Simulation summary

At the DFT-r2SCAN level, YCuS2 [Pnma] shows a rms displacement along one axis at 298 K (Y) of 0.092 Å, a rms displacement along one axis at 298 K (Cu) of 0.133 Å and a rms displacement along one axis at 298 K (S) of 0.094 Å.
At the DFT-r2SCAN level, Mg2SnGeN4 [Pmn2_1, orthorhombic] shows a rms displacement along one axis at 298 K (Mg) of 0.071 Å, a rms displacement along one axis at 298 K (Sn) of 0.061 Å, a rms displacement along one axis at 298 K (Ge) of 0.057 Å and a rms displacement along one axis at 298 K (N) of 0.069 Å.
At the DFT-r2SCAN level, Ba2YVO6 [Fm-3m, cubic] shows a rms displacement along one axis at 298 K (Ba) of 0.086 Å, a rms displacement along one axis at 298 K (Y) of 0.062 Å, a rms displacement along one axis at 298 K (V) of 0.066 Å and a rms displacement along one axis at 298 K (O) of 0.093 Å.
At the r2SCAN+U+rVV10 level, Fe3(PO4)2·8H2O [C2/m] shows a rms displacement along one axis at 298 K (Fe) of 0.091 Å, a rms displacement along one axis at 298 K (H) of 0.172 Å, a rms displacement along one axis at 298 K (P) of 0.081 Å and a rms displacement along one axis at 298 K (O) of 0.110 Å.